Task: estimate the TPSS result for HgZnS2 in P3m1 (-3% biaxial strain in the (0001) plane).
Answer: volume 22 Å³ per atom

Q: What does PBE give for Heusler MnRh2Sn?
A: The B_0 is 172 GPa.

Q: What does PET-OMat-S+D3(BJ) (machine-learned potential) give for Ge4SSe7 in C2 (remark: doubtful: it relaxed to a cell whose proportions differ from the given one's by over 8%; without LO-TO splitting)?
A: The ω_max(Γ) is 352 cm^-1.

Q: What does HSE06@PBE give for GaAlAsP in Cm (+3% uniaxial strain along [100])?
A: The calculated smallest valence-to-conduction band gap at the same k-point is 2.089 eV.